Calculated properties

With r2SCAN, we obtain for CuBa₄LiC₂O₁₀ in I-42m (+0.75% axial strain in the [100] direction) a lowest optical phonon frequency at Γ (imaginary shown as negative) of 60.90 1/cm.

With rSCAN, we obtain for Mg2CuGaSe4 in I-42m a computed min. direct gap of 1.415 eV.

With r2SCAN, we obtain for GaIn₂As₃ in P3m1 a lowest optical phonon frequency at Γ (imaginary shown as negative) of 41.47 1/cm, a lattice thermal conductivity (κxx + κyy + κzz)/3 at 300 K of 17.32 W/m·K, a κL (⊥ c, 300 K) of 17.61 W/m·K, a lattice contribution to the c-axis thermal conductivity at 300 K of 16.74 W/m·K and an average lattice thermal conductivity of the isotopically pure crystal at 300 K of 17.40 W/m·K.

With PBEsol, we obtain for K2ZrCl2I4 in C2/m (remark: doubtful) an effective mass of electrons of 1.04 m_0.

With r2SCAN, we obtain for ScSbTe in P4/nmm (on the lattice of ScSbSe) a phonon resistivity ρph perpendicular to c at T = 300 K of 10.65 uOhm cm, a phonon-limited electrical resistivity ρc at 300 K of 82.93 uOhm cm, a λ of 0.316 and an electronic MFP λe (T = 300 K) of 11.90 nm.

With r2SCAN, we obtain for CuAu₂FrSe₂ in C2/m a cell length a of 9.204 Å, a unit cell dimension b of 6.546 Å, a cell length c of 6.483 Å, a ρ of 7.170 g/cc, a mean distance to the closest neighbouring atom of 2.585 Å and an angle between the a and c axes of the conventional cell of 96.08 °.

Calculations on GaZn₂Pt in P6₃/mmc with PBEsol yield a mean density of states in a window of roughly ±0.2 eV centred on EF of 0.216 states/eV per atom.

With HSE12s, we obtain for Nb₂ZrN in P4/nmm a lowest optical phonon frequency at Γ (imaginary shown as negative) of 86.06 1/cm.